Simulation summary

HSE06 on r2SCAN geometries gives an In atom (bonded to 5 O; 2.26 Å from the defect) at an O vacancy holding one H (charge -1; as H on metal; the missing O was bonded to 3 In and 1 Zn; nearest metals In at 1.7 Å, In at 2.0 Å, In at 2.3 Å, In at 3.5 Å and In at 3.9 Å) in a-InGaZnO (In:Ga:Zn = 10:1:1) (remark: such values missed their lab check, which had only other elements; a learned potential made the glass; it may ionize in a larger cell; metals trap two of the electrons, and in HSE06 such forms are almost never as stable as charge +1) a quadrupole coupling C_Q of ¹¹⁵In of 311 MHz. LAK on r2SCAN geometries predicts that an In atom (bonded to 6 O; 2.51 Å from the defect) at interstitial H (charge -1; as a hydroxyl; nearest metals In at 2.4 Å, In at 2.5 Å, In at 2.6 Å, In at 2.8 Å and In at 3.1 Å) in amorphous In₂O₃ (remark: such values missed their lab check, which had only other elements; a learned potential made the glass; the structure isn't a minimum in HSE06; metals trap two of the electrons, and in HSE06 such forms are almost never as stable as charge +1; includes a lasting rearrangement of the glass) has a quadrupole coupling C_Q of ¹¹⁵In of 197 MHz. HSE06 on r2SCAN geometries predicts that an In atom (bonded to 5 O and 1 H; to 5 O without the defect; 1.95 Å from the defect) at an O vacancy holding one H (charge -1; as H on metal; the missing O was bonded to 3 In and 1 Zn; nearest metals Ga at 1.7 Å, In at 1.7 Å, In at 2.5 Å, In at 2.9 Å and Zn at 3.2 Å) in a-InGaZnO (In:Ga:Zn = 4:1:1) (remark: such values missed their lab check, which had only other elements; a learned potential made the glass; metals trap two of the electrons, and in HSE06 such forms are almost never as stable as charge +1) has a quadrupole coupling C_Q of ¹¹⁵In of 202 MHz. r2SCAN predicts that an In atom (bonded to 6 O; 2.59 Å from the defect) at interstitial H (charge -1; as a hydroxyl; nearest metals In at 2.5 Å, Ga at 2.5 Å, In at 2.6 Å, In at 2.6 Å and In at 2.9 Å) in amorphous oxide of In and Ga in the atomic ratio 2:1 (remark: such values missed their lab check, which had only other elements; a learned potential made the glass; it may ionize in a larger cell; metals trap two of the electrons, and in HSE06 such forms are almost never as stable as charge +1; includes a lasting rearrangement of the glass) has a quadrupole coupling C_Q of ¹¹⁵In of -116 MHz and a field-gradient asymmetry η of 0.68. LAK on r2SCAN geometries gives an In atom (bonded to 5 O and 1 H; to 6 O without the defect; 2.14 Å from the defect) at an O vacancy holding two H (charge 0; as two H on metals; the missing O was bonded to 2 In and 2 Zn; nearest metals In at 1.9 Å, In at 2.2 Å, Zn at 2.3 Å, Zn at 2.3 Å and Ga at 3.4 Å) in amorphous InGaZnO4 of low density (5.24 g/cm³) (remark: such values missed their lab check, which had only other elements; a learned potential made the glass) a quadrupole coupling C_Q of ¹¹⁵In of -240 MHz. HSE06 on r2SCAN geometries predicts that an In atom (bonded to 6 O at 2.10 to 2.52 Å) in a-InGaZnO (In:Ga:Zn = 5:1:3) (undefected host, quenched structure no. 1) (remark: such values missed their lab check, which had only other elements; a learned potential made the glass) has a quadrupole coupling C_Q of ¹¹⁵In of 271 MHz. HSE06 on r2SCAN geometries gives an In atom (bonded to 6 O; 2.91 Å from the defect) at interstitial H (charge +1; as a hydroxyl; nearest metals In at 2.5 Å, In at 2.6 Å, In at 2.8 Å, In at 2.9 Å and In at 2.9 Å) in amorphous In-Ga oxide (In:Ga = 3:1) (remark: such values missed their lab check, which had only other elements; a learned potential made the glass) a quadrupole coupling C_Q of ¹¹⁵In of 148 MHz. LAK on r2SCAN geometries predicts that an In atom (bonded to 6 O at 2.08 to 2.42 Å) in a-InGaZnO (In:Ga:Zn = 2:1:1) (undefected host, quenched structure no. 2) (remark: such values missed their lab check, which had only other elements; a learned potential made the glass) has a quadrupole coupling C_Q of ¹¹⁵In of 282 MHz. HSE06 on r2SCAN geometries gives an In atom (bonded to 5 O; 3.92 Å from the defect) at interstitial H (charge +1; as a hydroxyl; nearest metals Ga at 2.3 Å, Zn at 2.6 Å, Ga at 2.9 Å, In at 3.1 Å and Ga at 3.2 Å) in a-InGaZnO (In:Ga:Zn = 2:2:1) (remark: such values missed their lab check, which had only other elements; a learned potential made the glass; includes a lasting rearrangement of the glass) a quadrupole coupling C_Q of ¹¹⁵In of -172 MHz. r2SCAN gives an In atom (bonded to 6 O at 2.09 to 2.61 Å) in a-InGaZnO (In:Ga:Zn = 2:1:2) (undefected host, quenched structure no. 3) (remark: such values missed their lab check, which had only other elements; a learned potential made the glass) a quadrupole coupling C_Q of ¹¹⁵In of -244 MHz and a field-gradient asymmetry η of 0.37. r2SCAN gives an In atom (bonded to 5 O; 3.09 Å from the defect) at an O vacancy holding one H (charge +1; as H on metal; the missing O was bonded to 3 In and 1 Zn; nearest metals In at 1.9 Å, Zn at 2.0 Å, In at 2.5 Å, In at 3.1 Å and Zn at 3.5 Å) in a-InGaZnO (In:Ga:Zn = 4:2:3) (remark: such values missed their lab check, which had only other elements; a learned potential made the glass) a quadrupole coupling C_Q of ¹¹⁵In of -293 MHz and a field-gradient asymmetry η of 0.85. r2SCAN predicts that an In atom (with a share of the trapped electrons; neighbours O at 2.11, 2.15 and 2.20 Å; nearest metal Ga at 2.62 Å; 1.71 Å from the defect) at an O vacancy (charge 0; the missing O was bonded to 2 In and 1 Ga; nearest metals Ga at 1.5 Å, In at 1.7 Å, In at 2.7 Å, Ga at 3.1 Å and Ga at 3.2 Å) in amorphous oxide of In and Ga in the atomic ratio 1:1 (remark: such values missed their lab check, which had only other elements; a learned potential made the glass) has a quadrupole coupling C_Q of ¹¹⁵In of -286 MHz and a field-gradient asymmetry η of 0.33. r2SCAN predicts that an In atom (with a share of the trapped electrons; neighbours O at 2.02, 2.08 and 2.51 Å; nearest metal In at 2.72 Å; 2.62 Å from the defect) at an O vacancy holding one H (charge -1; as H on metal; the missing O was bonded to 2 In and 2 Ga; nearest metals Ga at 1.9 Å, Ga at 2.4 Å, In at 2.5 Å, In at 2.6 Å and In at 2.7 Å) in amorphous In-Ga oxide (In:Ga = 1:2) (remark: such values missed their lab check, which had only other elements; a learned potential made the glass; metals trap two of the electrons, and in HSE06 such forms are almost never as stable as charge +1) has a quadrupole coupling C_Q of ¹¹⁵In of 489 MHz and a field-gradient asymmetry η of 0.56.